Computed values

r2SCAN+rVV10 predicts that a B atom (in B2H3; bonded to 2 H and B, and to 2 Pt of the surface; one of 2 alike) of reacted B2H6 (split into B2H3 (on Pt) and 3 × H (on Pt)) on bare Pt(111) (coverage 0.94 per nm²) (remark: other products may be lower) has a shortest bond length B-H of 1.20 Å, a longest bond length B-H of 1.33 Å, a bond length B-B of 1.85 Å, a shortest bond length B-Pt (to the surface) of 2.09 Å, a longest bond length B-Pt (to the surface) of 2.13 Å and a height above the adsorbate-free surface's top heavy atom of 1.7 Å.